Calculated properties

| Crystal | Space group | Case | Method | Remark | Result |
|---|---|---|---|---|---|
| aqueous cleavage of the Ge-Ge bond of GeH3-GeH3 (a cluster model of germanium) by HF with H3O⁺ | - | 3 extra explicit H2O, [preassociated etchant] = 1 M, direct route, no adduct | ωB97M-V/SMD//B3LYP-D4 | this method missed its lab check | ΔE_elec of the reactant complex vs. separated reactants -21.7 kJ mol⁻¹; electronic energy of the transition state relative to the separated reactants (Ge-F forms, Ge-Ge breaks and 3 H transfers) 125.8 kJ/mol; electronic energy of the post-reactive complex measured from the reactants at infinite separation -28.6 kJ mol⁻¹ |
| diamond (carbon) | - | Ni_C defect, charge -2, spin 1, about C3v symmetry, nucleus: C with 4 C at 1.53 to 1.55 Å, 3.92 Å from the atom with the most spin, mean of 6 alike | DFT-HSE06 | - | smallest-magnitude principal component of the carbon-13 HFC tensor 10.8 MHz; principal ¹³C hyperfine coupling constant of intermediate magnitude 10.8 MHz; largest-magnitude principal component of the carbon-13 HFC tensor 14.3 MHz; core-polarization contribution to the ¹³C isotropic hyperfine coupling constant -0.90 MHz |
| Ge–N bond cleavage in GeF₃-NHGe(OH)₃ (a cluster model of an oxidized germanium nitride surface) by H₃PO₄ in aqueous solution | - | explicit solvation by 3 further H2O, 1 mol dm⁻³ etchant, by an associative mechanism | ωB97M-V/SMD//B3LYP-D4 | this method missed its lab check; in ωB97M-V/SMD it lies below a neighboring minimum, so is no barrier from that side | G_rel of the 3rd TS (Ge-O bond-forming step, T = 25 °C, zero at separated reactants) -14.2 kJ mol⁻¹ |
| zinc-blende cadmium telluride | - | Er_Cd defect | DD-RSH-CAM | this method missed its lab check | most positive stable charge state 1 e; lowest stable charge state q 0.00 e |
| initially bare amorphous HfO2, then modified (added HBr: 7.5 per nm²) | - | recoil ejection of HfBr3 from the surface, kick along the outward normal to the group HfBr3 as a whole, which has 2 Hf-Br and 1 Hf-O bonds to the surface and whose Hf lies 1.29 Å below the highest atom, 1.19 nm² cell at 0 K | HSE06 on r2SCAN geometries | not checked against measurements; a learned potential made the glass | single-point removal energy of neutral HfBr₃ with no geometry optimization 6.89 eV |
| a-In–Ga–Zn–O with cation ratio In:Ga:Zn = 3:1:2 | - | metal with a share of the trapped electrons at an O vacancy holding one H (charge -1; with two electrons trapped on metals) | DFT-r2SCAN | such values missed their lab check, which had only other elements; a learned potential made the glass; most sites may ionize in a larger cell; some sites aren't minima in HSE06; some sites include a lasting rearrangement of the glass; most sites are probably less stable than at charge +1 | size of the quadrupole coupling C_Q of ¹¹⁵In, mean over the 4 sites where it's bonded to 4 O and 1 H 262 MHz; mean abs(C_Q) of ¹¹⁵In bonded to 5 O (7 sites) 239 MHz |
| clean, dimerized Si₀.₅Ge₀.₅(100) with p(2x2) dimer buckling | - | Hf atom (bonded to 3 N and 5 C, and to Ge of the surface) of intact adsorbed HfCp(NMe2)3, at a coverage of 0.82/nm² | PBEsol ΔSCF on r2SCAN+rVV10 geometries | its lab check passed, but had no case like this; one random arrangement of the alloy; partly dissociated, with a bond stretched by over 18%; its calibration, in a metal, may not carry over; at best metastable, as a reacted form is lower; less sure for a transition metal in a compound | EB(Hf 4f7/2) (adsorbate-free surface E_vac = 0, calibrated to one experimental line) 20.47 eV |
| wurtzite AlN | P63mc | Be on Al's site next to Mg on Al's site, charge 0, spin 1, about C1 symmetry, nucleus: N with 3 Al at 1.88 to 1.89 Å, with the most spin | r2SCAN on HSE06 geometries | in a test radical the isotropic part was over 25% off the all-electron value | ¹⁴N isotropic hyperfine coupling constant 21.2 MHz; dipolar hyperfine coupling T of ¹⁴N (A∥ = A_iso + 2T) 17.2 MHz |
| out-diffusion of boron at the (100) face of rhodium | - | boron at 1.7 atoms per nm², moving from its lowest energy minimum at depths of 2.15 to 4.3 Å to its lowest at depths up to 2.15 Å | BEEF-vdW + harmonic transition-state theory on rescaled rev-vdW-DF2 geometries and vibrations | not checked against measurements | log10 k (k in s⁻¹) at 200 °C -6.1; log10 k (k in s⁻¹) at 300 °C -2.7; log10 k (k in s⁻¹) at 400 °C -0.3 |
| layered hexagonal AlN alloyed with Mg and Ge (16.7% and 16.7% of the cation sublattice, respectively), flat layers imposed | - | fully relaxed Al₃₂Mg₈Ge₈N₄₈ supercell, one special quasi-random structure | r2SCAN+rVV10 | the same calculation in HSE06 missed its lab check | theoretical E_gap (counting any defect levels) 2.22 eV |
| Si_Ti in the TiN(001)/m-HfO₂(010)/TiN(001) stack with 7.5 excess O per nm² | - | interface 1, electrode-side interfacial plane, coordination 5 N + 1 O, 9.4×10^13 cm^-2 | DFT-r2SCAN | one site in one model; another form of the defect shifts it differently; only its sign was checked against measurements | change in the barrier to electrons at the gate electrode (positive when the effective work function goes up) -0.05 eV |
| magnesium oxide (MgO) | No. 225 | nearest-neighbor V_O–Sc_Mg pair, lowest-energy configuration for each charge state | DFT-r2SCAN | the pair may not be bound; not checked against measurements | relaxation volume for q = +2, EF at the VBM 8.7 Å³; defect relaxation volume in charge state +2 at EF = E_CBM 28.3 Å³ |
| ferroelectric Pca2_1 Hf₀.₅Zr₀.₅O₂(001) film sandwiched between Mo(110) electrodes under short-circuit conditions | - | 8 cation planes thick, ordered alloy, bcc Mo strained to fit the film, abrupt single-domain model, polarization counted from cubic fluorite, with Mo in place of all the outermost cations and 1 O added for each outermost cation at its top interface, polarized toward the top interface | TASK on r2SCAN+rVV10 geometries | not checked against measurements | ΔΦBn (top interface, vs. stoichiometric interface) 1.01 eV |
| HfSiO4 | I41/amd | N on O's site, net spin 0 μB at charge +1 and 1 μB at charge 0 | DFT-HSE06 | one charge is never the lowest (negative U); the same atoms are lower as another defect; the spin is unsure | ΔQ (+1/0) 5.94 amu^½ Å; largest atomic displacement between the +1 and 0 charge states 0.89 Å |
| amorphous InZnO_x (In/Zn = 1/2) | - | Zn atom (bonded to 4 O; 2.01 Å from the defect) at an O vacancy (charge +2; the missing O was bonded to 4 Zn; nearest metals Zn at 2.0 Å, Zn at 2.1 Å, Zn at 2.3 Å, Zn at 2.5 Å and Zn at 3.5 Å) | DFT-r2SCAN | such values missed their lab check; a learned potential made the glass; includes a lasting rearrangement of the glass | ⁶⁷Zn quadrupole coupling constant (C_Q) 25.8 MHz; η (EFG) 0.39 |
| cobalt (Co) | No. 225 | Mn on one Co site paired with F displaced from the center of a second, vacant Co site, 108-site supercell, pair separation 2.05 Å, lattice-site separation 2.48 Å, 2 common host neighbors, F coordinated by 2 Co | DFT-r2SCAN | this method missed its lab check on indium's pairs in Cu and Ag; r2SCAN overstates cobalt's moment; may include binding to the vacancy beside F | pair binding energy (positive when binding is favorable) 0.188 eV |
| gas-phase protolysis WH2Cp2 + CH3C(O)OH → WH(CH3C(O)O)Cp2 + H2 | - | - | PBE0-D3(BJ)//ωB97X-D3(BJ) | the same calculation in ωB97M-V missed its lab check on activation energies | H(TS) − H(separated reactants) at 298 K on the singlet (S = 0) surface 159.4 kJ mol⁻¹ |
| h-boron nitride | - | Mg_B defect, at the measured lattice, charge 0, spin 1/2, about C1 symmetry, nucleus: B with 3 N at 1.43 to 1.45 Å, 1.43 Å from the atom with the most spin | DD-PBE0 on HSE06 geometries | - | ¹¹B isotropic HFCC -11.8 MHz; b(¹¹B) (A∥ = a + 2b) 5.16 MHz; ¹¹B quadrupolar coupling constant CQ 3.63 MHz; spin density integrated over the atom's Voronoi cell 0.007 electrons |
| germanium (Ge) | No. 227 | Al replacing Ge at a full screw dislocation, Burgers vector 1/2⟨110⟩, line along ⟨110⟩, core structure: glide set, reconstructed with a double period, one defect per 16.1 Å of line | HSE06 on r2SCAN geometries | not checked against measurements; an electronic state is unsure | equilibrium charge state q at the dislocation core for EF = E_VBM + 48% of Eg -1 e; most stable charge state in the bulk with the Fermi level 48% of the way up the gap -1 e |
| reaction Ta((CH3)3CN)(HN(CH3)2)(N(CH3)2)(NH2)* → Ta((CH3)3CN)(N(CH3)2)(NH2)* + HN(CH3)2* on N-terminated ε-TaN(10-11) | - | - | harmonic transition-state theory on r2SCAN+rVV10//rev-vdW-DF2 | the same calculation in rev-vdW-DF2 missed its lab check on barriers | decadic logarithm of the forward rate coefficient in s⁻¹ at 200 °C 8.0; decadic logarithm of the forward rate coefficient in s⁻¹ at 300 °C 9.0; decadic logarithm of the forward rate coefficient in s⁻¹ at 400 °C 9.8; log10 of the reverse rate coefficient in s⁻¹ per surface site at 300 °C, for unit coverages of the reacting species -4.4 |
| gaseous PMe2(OiPr) | - | name: isopropoxydimethylphosphine | PBE0-D3(BJ)//ωB97X-D3(BJ) | not checked against measurements | vertical ionisation energy (VIE) 8.29 eV; first adiabatic ionization energy 7.36 eV |
| 2H-tungsten diselenide | - | nearest-neighbor P_Se–O_Se pair, 2H polytype, at the measured lattice, charge 0, C1 symmetry, local vibrational mode: the 2nd highest of 7 | DFT-r2SCAN | - | KE(defect O)/KE(mode) 0.96; inclination to the c axis of the motion of the oxygen atom in the defect 84 deg |
| the aqueous equilibrium [Y(C6H4O2)(H2O)7]⁺ + C6H4O2²⁻ ⇌ [Y(C6H4O2)2(H2O)4]⁻ + 3 H2O | - | ligand, in any protonation state: catecholate | r2SCAN-D4/SMD//B3LYP-D4 with no outer waters | the same calculation in ωB97M-V/SMD missed its lab check; the method's mean absolute error on like measurements is 10.1 log units | base-10 logarithm of the binding constant K at 25 °C 21.5 |
| Ti-site Be in amorphous Ti₄₇N₃₃O₂₀ | - | averaged over the different sites | DFT-r2SCAN | a learned potential made the glass | on-site magnetic moment of Be 0 μ_B; first-neighbour distance of the Be atom 1.66 Å |
| amorphous Si2N2O | - | - | DD-PBE0 on r2SCAN+rVV10 cells | a learned potential made the glass | theoretical electronic gap with band tails included 5.89 eV |
| Fe_4 on clean RuO₂(110) | - | most stable cluster geometry obtained, surface reaction not included | r2SCAN+rVV10 | this method missed its lab check; rests on an intact structure that is metastable against reacting with the surface; the slab's magnetism may be an artefact | ΔE for detaching one adatom to infinite separation on the surface 0.29 eV |
| bare Si(111) 2×2 surface with Si adatoms | - | reaction Si3H8(g) → Si2H5* + SiH3* (dissociative adsorption; Si2H5 goes to the Si adatom and SiH3 to the Si rest atom) at an adatom and the nearest rest atom (bare Si and bare Si), periodic cell with a 1.54 nm² cross section | RPBE//r2SCAN+rVV10 | not checked against measurements | initial-state adsorption energy ΔE_ads (negative if energetically favourable) 0.23 eV; product energy relative to the isolated reactants -1.42 eV |
| α-cristobalite SiO2(101) with 4.9 single silanols per nm² | - | band of the bend of CH bonded to two C and Ru (mixed with the C-C stretch of CH bonded to two C and Ru; the 4th highest in wavenumber of 5 such; 2 modes per cell) at the reacting site before the step O-Ru(C5H5)* + H2O + H2O → O-Ru(OH)* + CpH + H2O (earlier: RuCp2 binds at O-H and loses Cp as CpH), 1.6 nm² cell | DFT-PBEsol | such values missed their lab check in r2SCAN+rVV10 | intensity-weighted harmonic frequency ΣI_iω_i/ΣI_i 966 cm^-1 |
| oxygen interstitial close to the amorphous HfO₂/amorphous InGaZnO₄ interface | - | 3.2 Å into the amorphous HfO2 from interface 2, bonded to 1 Hf + 1 O at charge +2, bonded to 1 Ga + 2 In + 1 Zn at charge -2 | DFT-HSE06 | one site in one model; its depth differs with its charge; this method missed its lab check | isotropic part of the 17O hyperfine tensor at the atom with the largest spin, charge state +1 -58.1 MHz |
| gas-phase dissociation InMe(NEt2) → In(NEt2) + CH3 | - | - | CCSD(T)//ωB97X-D3(BJ) | not checked against measurements | D_0 0.72 eV |
| 4H-silicon carbide | No. 186 | nearest-neighbor Si_C–C_Si pair, lowest-energy configuration for each charge state | DD-r2SCAN | not checked against measurements | (0/1+) thermodynamic transition level above the valence band edge 0.60 eV; pressure coefficient of the (+1/0) transition level relative to the valence band maximum 6 meV/GPa; pressure derivative of the (+1/0) level depth below the conduction-band minimum -3 meV/GPa |
| added chlorine atom in amorphous Ta₄N₅ | - | averaged over structural models | r2SCAN on a learned potential's geometries | a learned potential made the glass; too high, as those sites weren't relaxed in DFT | median of E_site − E_min over the other sites 4.01 eV |